Simulation summary

With PBE0, we obtain for Cu2HgSiSe4 in I-4 a theoretical direct band gap of 1.887 eV.

With revPBE, we obtain for RuCo2NiSi8 in C2/m (-1% biaxial strain in the (010) plane) (remark: doubtful: the average over energy may be far from the value at the Fermi level itself, and can even change the other way) a density of states N(E) averaged over approximately EF ± 0.4 eV of 0.387 states/eV per atom.